* VHf$_3$C$_2$N$_2$ [R3m]: optB86b-vdW (remark: doubtful: it includes the strain energy of another functional's geometry) formation energy -1.35 eV per atom
* niobium carbide Nb$_5$C$_6$ [P6$_3$/mcm]: GGA-PBE formation energy -0.17 eV per atom